compound, system, theory, remark, isotropic hyperfine interaction with the indium-115 nucleus [MHz], smallest-magnitude eigenvalue of the In-115 hyperfine matrix [MHz], principal value of A(¹¹⁵In) with the second-largest magnitude [MHz], principal hyperfine parameter Aii of ¹¹⁵In (largest in magnitude) [MHz]
low-density non-crystalline InGaZnO4 (mass density 5.53 g/cm³), "In atom (neighbours O at 2.08, 2.11, 2.12, 2.12 and 2.15 Å; nearest metal Zn at 3.05 Å; 4.89 Å from the defect) at an O vacancy holding one H (charge 0; as H on metal; the missing O was bonded to 1 In, 1 Ga and 1 Zn; nearest metals Ga at 1.7 Å, Zn at 2.2 Å, In at 2.6 Å, Zn at 3.1 Å and Zn at 3.5 Å)", HSE06 on r²SCAN geometries, not checked against measurements; a learned potential made the glass; this method's Ga and In couplings were 30 to 70% too small in two measured radicals; the isotropic part lacks core polarization; this form is never the stable one in HSE06, 46.9, 45.0, 45.5, 50.1